matlockite (PbFCl) in P4/nmm was studied in DFT-PBEsol, where its Hill-averaged shear modulus GH equals 21.23 GPa, its isotropic Young's modulus in the Voigt–Reuss–Hill (VRH) scheme equals 56.71 GPa, its elastic modulus C11 equals 88.07 GPa, its elastic modulus C12 equals 46.39 GPa and its elastic modulus C13 equals 45.56 GPa.

Within DFT-r2SCAN, epsilon-zirconium dihydride is found to have a ρ(300 K) of 14.6 uOhm cm.